Simulation summary

When MnCo3 (space group P-6m2) is calculated with SevenNet-0 (machine-learned potential) (remark: without LO-TO splitting), the highest phonon wavenumber at q = 0 (without LO–TO splitting) is 307 cm^-1. When ordered LiTa₀.₅Nb₀.₅O₃ (space group P4/m, No. 83) is calculated with MACE-MPA-0 (machine-learned potential) (remark: without LO-TO splitting), the highest phonon wavenumber at q = 0 (without LO–TO splitting) is 873 cm^-1. When NaCaSb (space group P4/nmm, No. 129) is calculated with GGA-PBEsol (remark: without LO-TO splitting), the highest phonon wavenumber at q = 0 (without LO–TO splitting) is 213 cm^-1. We ran PET-MAD-S 1.6+D3(BJ) (machine-learned potential) on As4SSe3I4 (space group Pm) (remark: without LO-TO splitting) and found that its highest phonon wavenumber at q = 0 (without LO–TO splitting) is 355 cm^-1.